Calculated properties

clean Ru(0001) surface, reaction HfCl4 → HfCl3* + Cl* at a full inhibitor layer of 2,2,6,6-tetramethyl-3,5-heptanedione (enol) (bound by Hthd → C11H19O2* + ½ H2; 1.9 per nm²), less one molecule per cell,, in-plane cell area 1.57 nm²
functional: r²SCAN+rVV10
atoms-in-molecules (AIM) charge of the reacting Hf atom at the transition state: 2.07 e
atoms-in-molecules (AIM) charge of the reacting Cl atom at the transition state: -0.57 e

gas-phase dissociative ionization e⁻ + MoCl4(NCMe)2 → MoCl3(NCMe)2 + Cl⁺ + 2 e⁻, NCMe: acetonitrile
functional: B2GP-PLYP-D3(BJ)//ωB97X-D3(BJ)
remark: not checked against measurements
thermochemical reaction threshold ΔE(0 K): 15.85 eV

α-quartz SiO2 (P3_221), complex formed by a germanium-on-silicon substitution and a germanium-on-silicon substitution, charge -1, spin 1/2, about C1 symmetry, nucleus: Si with 4 O at 1.58 to 1.63 Å, 3.2 Å from the atom with the most spin
functional: DD-PBE0 on HSE06 geometries
remark: this charge is never the stable one; the isotropic part lacks core polarization
²⁹Si isotropic hyperfine coupling constant: -17.9 MHz
anisotropic ²⁹Si hyperfine constant b (A∥ = a + 2b): -1.01 MHz

N dopant at the O site of amorphous In-Ga-O with cation ratio In:Ga = 3:1, O site, originally CN = 3 with r(O–Ga) = 1.84, 1.88 Å and r(O–In) = 2.18 Å, E_C − E_F = 0, w.r.t. ½N2 and ½O2
functional: HSE
remark: a learned potential made the glass; not checked against measurements, and a related check on crystals missed; a single hole may be bound too weakly; one site in one model
E^f (q = 0): 4.78 eV

RuSi (Pm-3m), suspended (100)-oriented film, 0.73 nm in thickness,, 5 atomic layers, Si-terminated on both sides, T = 300 K, transport along [011]
functional: RPBE on rescaled r²SCAN geometries
remark: not checked against measurements
ballistic-limit G/W: 7.83 G₀/nm
G_ballistic/A: 0.823 ×10¹⁵ S/m²
area-normalized ballistic conductance relative to bulk: 1.87
relative conductivity σ/σ_bulk (constant-τ approximation, same τ for both): 0.835
majority-spin fraction of the ballistic conductance: 45 %

clean Co(0001) surface, HfCl4 adsorbed on a full inhibitor layer of 3-hexyne (bound by hexyne → C6H9* + ½ H2; 3.4 per nm²), less one molecule per cell,, in-plane cell area 1.47 nm²
functional: optB88-vdW//r²SCAN+rVV10
remark: not checked against measurements
molecular ΔE_ads (negative for binding): -0.78 eV

clean Rh(111) surface, surface Rh atom (bonded to 9 Rh, and to Co of the adsorbate; level with the adsorbate-free surface's top heavy atom) beside the adsorbed product of the step CoCp(CO)2 → Co(C5H5)(CO)* + CO*, adsorbed at a surface density of 1.01 × 10¹⁴ per cm²
functional: r²SCAN on r²SCAN+rVV10 geometries
remark: the product may have lower forms
ground-state Bader charge of Rh: -0.09 e
Bader charge of Rh with the core hole (hole charge included): -0.21 e

CH3OH adsorbed on Ir(211) precovered with 1.6 hfac per nm², 1.82 nm² cell, hfac: hexafluoroacetylacetonate
functional: RPBE//rev-vdW-DF2
remark: the same calculation in rev-vdW-DF2 missed its lab check on clean surfaces
adsorption energy (negative values indicate binding): -0.76 eV

NaCl-type HfC, r2SCAN-relaxed structure
functional: r²SCAN+SOC + Boltzmann transport with a constant mean free path
remark: the same calculation in r2SCAN missed its lab check; the mean Hall coefficient's sign depends on the scattering that is assumed
ordinary low-field Hall coefficient R_H at 295 K (negative for electrons): -6.37 ×10⁻¹⁰ m³/C

gaseous P(OEt), name: ethoxophosphorus
functional: binary-encounter-Bethe (BEB) theory on Hartree-Fock orbitals with an ωB97M-V threshold
remark: not checked against measurements
total electron impact ionisation cross-section at 50 eV: 9.44 Å²
total electron impact ionisation cross-section at 70 eV: 10.0 Å²
total electron impact ionisation cross-section at 100 eV: 9.76 Å²
total electron impact ionisation cross-section at 200 eV: 7.75 Å²
total electron impact ionisation cross-section at 500 eV: 4.55 Å²
total electron impact ionisation cross-section at 1000 eV: 2.76 Å²

unsupported 12-cation-layer (101) slab cleaved from ferroelectric o-ZrO2 (Pca21), c-axis polarization, per 37 Å² cell: 1 extra OH⁻ on the positive side, 1 extra H⁺ on the negative side
functional: LDA on r²SCAN+rVV10 geometries
remark: not checked against measurements; sensitive to the arrangement of H
vacuum level step across the film (positive-polarization side minus negative-polarization side): 0.13 eV

gaseous SnMe2(iPr)⁻, singlet, anion of: isopropyldimethyltin
functional: ωB97X-D3(BJ)
ZPE correction: 4.414 eV